Calculated properties

Within DFT-PBEsol, Sc3Pd (#71) is found to have a cell volume per atom of 20.3 Å³ per atom.

Within DFT-HSE06, Fr2AgGaF6 (#225) (-0.75% biaxial strain in the (111) plane) is found to have a calculated band-gap energy of 4.83 eV.

Within r2SCAN+rVV10, SnGe3O4 (P1) (+0.75% biaxial strain in the (001) plane) is found to have a cell volume per atom of 16.6 Å³ per atom.

Within SevenNet-0 (machine-learned potential), CsTlO2 (#166) (-1.5% biaxial strain in the (0001) plane) is found to have a strain energy Es of 3.637 meV atom⁻¹ and an average in-plane stress (tensile positive) of -2.083 GPa.